DFT results

DFT (r2SCAN) predicts that Li2SiF6 [P-31m] (on the lattice of Li2TiF6) (remark: doubtful: two programs disagree under PBEsol) has a static relative permittivity of 12.
HISS predicts that PdLaGe2Si [I4mm] (biaxially strained by -2% in the (100) plane) has a calculated E_g of 0.0 eV.
HSE06+D3(BJ) predicts that Te2Se [R3m] (external pressure of 1 GPa) has a calculated E_g of 0.6 eV.
hybrid DFT (HSE06) gives PtPdPb4 [P4/mmm] a formation energy from the elements of -0.3 eV per atom.
HSE12s predicts that tungsten hemicarbide (W2C) [I4/mcm] has an electronic density of states near the Fermi level (within about 0.2 eV) of 0.363 states/eV per atom.
HSE06+D3 gives In2Ga2S3Se [P3m1] (at 4.5 GPa) a lowest optical phonon frequency at Γ (imaginary shown as negative) of 29.50 1/cm.
CHGNet 0.3.0 (machine-learned potential) gives NiCuSb2 [P-3m1] (+2% biaxial strain in the (11-20) plane, other dimensions held) an E_strained − E_unstrained of 8.549 meV/atom and an average of the two in-plane principal stresses (tension taken as positive) of 3.392 GPa.
DFT-LDA gives MoTa5 [P4/mmm] an electronic density of states near the Fermi level (within about 0.2 eV) of 1.073 states/eV per atom.
DFT (r2SCAN) gives Na3LiSe2 [P-4m2] a cell volume per atom of 24 Å³/atom.
PET-OMat-S (machine-learned potential) predicts that Sr2Zn2In2GaSn3 [C2] has a Voigt–Reuss–Hill shear modulus of 11.54 GPa, a Hill-averaged Young's modulus of 31.58 GPa, a Hill-averaged Poisson ratio of 0.369, a speed of sound (longitudinal, polycrystalline) of 3.061 km s⁻¹, a transverse sound velocity v_t of the polycrystalline aggregate of 1.395 km s⁻¹ and a Debye characteristic temperature from elastic data of 156.2 K.
r2SCAN+rVV10 predicts that Mn4Mg4Si3Ge [I4mm] (uniaxial [110] strain of +0.5%) (remark: not the ground state) has an electronic density of states near the Fermi level (within about 0.4 eV) of 0.508 states/eV per atom, a degree of spin polarisation around E_F of -16.85 %, a maximum local spin moment of 2.631 Bohr magnetons, an E_strained − E_unstrained of 0.210 meV/atom and an axial stress under uniaxial loading (tensile positive) of 0.647 GPa.
PET-MAD-S 1.6 (machine-learned potential) predicts that ZnNiNa2O4 [P2/m] (uniaxial [100] strain of +2.4%) (remark: without LO-TO splitting) has an ω_max(Γ) of 571 1/cm.
HISS+SOC gives GaAlMg3Se6 [R3m] a calculated E_g of 0.7 eV.
DFT (PBEsol) predicts that NbO [Pm-3m] (+1% uniaxial strain along [111], other dimensions held) has a lowest optical phonon frequency at Γ (imaginary shown as negative) of 157.8 1/cm.
DFT (r2SCAN) predicts that Pb2CsF5 [I4/mmm] (uniaxial [100] strain of +0.8%) has a lowest optical phonon frequency at Γ (imaginary shown as negative) of 51.24 1/cm, an average ε_∞ of 3.114 and a polarization-averaged long-wavelength refractive index of 1.765.
hybrid DFT (HSE06) gives rubidium hexafluorotitanate(IV) (Rb2TiF6) [Fm-3m] a cell volume per atom of 18 Å³/atom.
hybrid DFT (HSE06) gives Cd4MgS2Te3 [R3m] a calculated E_g of 1.0 eV.
DFT (PBEsol) gives BiAgF4 [I4_1/amd] a C13 of 62.49 GPa, a C33 of 135.1 GPa, a C44 of 21.28 GPa, a Hill-averaged Poisson ratio of 0.378, a speed of sound (longitudinal, polycrystalline) of 3.886 km s⁻¹ and a transverse sound velocity v_t of the polycrystalline aggregate of 1.723 km s⁻¹.
PET-OMAD-S (machine-learned potential) predicts that dimanganese phosphide (Mn2P) [I4/mcm] (remark: without LO-TO splitting) has an ω_max(Γ) of 549 1/cm.
DFT (PBEsol) predicts that V2CSn [R-3m] has a Debye characteristic temperature from elastic data of 364.6 K.
DFT (PBEsol) predicts that changchengite (BiIrS) (remark: doubtful) has an average ε_∞ of 23.07 and a polarization-averaged long-wavelength refractive index of 4.803.
vdW-DF-cx gives Zn3SiGe2P6 [C2] a m_h* (harmonic average over directions) of 0.198 m0.
DFT (r2SCAN) predicts that Zn2AsN3 [Cmc2_1] has a CBM effective mass of 0.20 m0.
DFT (PBEsol) predicts that In6ZrAl [P4/mmm] has a lowest optical phonon frequency at Γ (imaginary shown as negative) of 54.28 1/cm, a phonon-limited in-plane resistivity ρ_ab at 300 K of 39.26 μΩ cm, a phonon-limited resistivity along the c axis at 300 K of 18.06 μΩ cm, a total EPC strength λ of 0.503 and a mean free path of electrons at 300 K of 7.408 nm.
hybrid DFT (HSE06) gives AlW [P4/mmm] a calculated E_g of 0.0 eV.
DFT-LDA gives RuHfI2Br4 [C2/m] a cell volume per atom of 29 Å³/atom.
DFT (PBEsol) gives MgBe2HgTe4 [P-42m] a transverse sound velocity v_t of the polycrystalline aggregate of 1.939 km s⁻¹ and a Debye characteristic temperature from elastic data of 213.9 K.
BEEF-vdW gives WSTe [R3m] (biaxially strained by +2% in the (0001) plane) (remark: without LO-TO splitting) an ω_max(Γ) of 373 1/cm.
hybrid DFT (HSE06) gives GaSrBS4 [P4/nbm] a bulk modulus of 40 GPa.
MACE-MPA-0 (machine-learned potential) gives PdTiZr [P4/nmm] a lowest optical phonon frequency at Γ (imaginary shown as negative) of 73.62 1/cm.
r2SCAN-L gives NaKCs4At6 [C2/m] (remark: doubtful) a m_h* (harmonic average over directions) of 1.438 m0.
WC predicts that In3CdBa [I4mm] has a formation energy from the elements of -0.4 eV per atom.